According to r²SCAN+rVV10, the reaction Se-Se + CH3OH → Se-OCH3 + H-Se of one molecule with one Se-Se bond in amorphous GeSe2 (at one 2.36 Å bond picked for a low transition state, with the attacked Se bonded to 1 Ge and 1 Se, and the leaving Se to 1 Se and 1 Ge at an angle of 101° to the bond) (remark: this method missed its lab check on reaction energies; a learned potential made the glass) has a Gibbs energy of reaction Δ_rG (25 °C, all partial pressures 1 bar) of 1.47 eV, a Gibbs energy of reaction Δ_rG (400 °C, all partial pressures 1 bar) of 2.10 eV and a Gibbs energy of reaction Δ_rG (900 °C, all partial pressures 1 bar) of 2.88 eV.

According to r²SCAN+rVV10, the reaction Si-Si + HBr → Si-Br + H-Si of one molecule with one Si-Si bond in hydrogenated amorphous silicon (a-Si:H) containing 10% hydrogen (H12Si108 supercell) (at one reaction site screened for a low transition-state energy, with a 2.33 Å bond, first shell of attacked Si: 4 Si, of leaving Si: 4 Si at 89°, 111° and 134° from that bond) (remark: this method missed its lab check on reaction energies; a learned potential made the glass; other bonds change too; some cells of the glass have a lower form; the attacked bond doesn't fully break) has a Gibbs energy of reaction Δ_rG (25 °C, all partial pressures 1 bar) of 0.10 eV, a Gibbs energy of reaction Δ_rG (400 °C, all partial pressures 1 bar) of 0.65 eV and a Gibbs energy of reaction Δ_rG (900 °C, all partial pressures 1 bar) of 1.35 eV.

According to r²SCAN+rVV10, the reaction Si-O + NH3 → Si-NH2 + H-O of one molecule with one Si-O bond in amorphous phase of Y2Si2O7 (at a 1.64 Å scissile bond chosen as representative, where the attacked silicon has 4 O ligands and the leaving oxygen binds 2 Si and 1 Y at 101° and 121° to the bond) (remark: this method missed its lab check on reaction energies; a learned potential made the glass; other bonds change too; the search is unsure in glasses with a metal; includes a lasting rearrangement of the glass) has a Gibbs energy of reaction Δ_rG (25 °C, all partial pressures 1 bar) of 2.03 eV, a Gibbs energy of reaction Δ_rG (400 °C, all partial pressures 1 bar) of 2.70 eV and a Gibbs energy of reaction Δ_rG (900 °C, all partial pressures 1 bar) of 3.56 eV.

According to r²SCAN+rVV10, the reaction Si-O + NH3 → Si-NH2 + H-O of one molecule with one Si-O bond in densified SiO2 glass (site selected for a low-lying product state, Si–O distance 1.63 Å, first shell of 4 O for the attacked Si and 2 Si for the leaving O, Si–O–Si = 138°) (remark: this method missed its lab check on reaction energies; the glass is a bond-switching model; other bonds change too) has a Gibbs energy of reaction Δ_rG (25 °C, all partial pressures 1 bar) of 0.31 eV, a Gibbs energy of reaction Δ_rG (400 °C, all partial pressures 1 bar) of 0.96 eV and a Gibbs energy of reaction Δ_rG (900 °C, all partial pressures 1 bar) of 1.79 eV.

According to r²SCAN+rVV10, the reaction Zn-O + CH3OH → Zn-OCH3 + H-O of one molecule with one Zn-O bond in amorphous InGaZnO4 (at one 2.01 Å bond picked as typical, with the attacked Zn bonded to 4 O, and the leaving O to 2 Zn and 2 In at angles of 107°, 118° and 127° to the bond) (remark: this method missed its lab check on reaction energies; a learned potential made the glass; other bonds change too; the search is unsure in glasses with a metal; the molecule falls apart with no barrier; includes a lasting rearrangement of the glass) has a Gibbs energy of reaction Δ_rG (25 °C, all partial pressures 1 bar) of 2.45 eV, a Gibbs energy of reaction Δ_rG (400 °C, all partial pressures 1 bar) of 3.19 eV and a Gibbs energy of reaction Δ_rG (900 °C, all partial pressures 1 bar) of 4.13 eV.

At the r²SCAN+rVV10 level, the reaction W-O + H2 → W-H + H-O of one molecule with one W-O bond in amorphous WO3 (at one 1.7 Å bond picked for a low product, with the attacked W bonded to 4 O, and the leaving O to 1 W) (remark: this method missed its lab check on reaction energies; a learned potential made the glass; other bonds change too; its cells are open ones, with large voids; the search is unsure in glasses with a metal; reducing the cations instead may be far more favourable; the attacked bond doesn't fully break) shows a Gibbs energy of reaction Δ_rG (25 °C, all partial pressures 1 bar) of 0.31 eV, a Gibbs energy of reaction Δ_rG (400 °C, all partial pressures 1 bar) of 0.80 eV and a Gibbs energy of reaction Δ_rG (900 °C, all partial pressures 1 bar) of 1.45 eV.

At the r²SCAN+rVV10 level, the reaction Mg-O + NH3 → Mg-NH2 + H-O of one molecule with one Mg-O bond in amorphous MgSiO3 (at one 1.88 Å bond picked for a low product, with the attacked Mg bonded to 4 O, and the leaving O to 1 Si and 2 Mg at angles of 118° and 119° to the bond) (remark: this method missed its lab check on reaction energies; a learned potential made the glass; other bonds change too; the search is unsure in glasses with a metal; the attacked bond doesn't fully break) shows a Gibbs energy of reaction Δ_rG (25 °C, all partial pressures 1 bar) of -0.05 eV, a Gibbs energy of reaction Δ_rG (400 °C, all partial pressures 1 bar) of 0.54 eV and a Gibbs energy of reaction Δ_rG (900 °C, all partial pressures 1 bar) of 1.27 eV.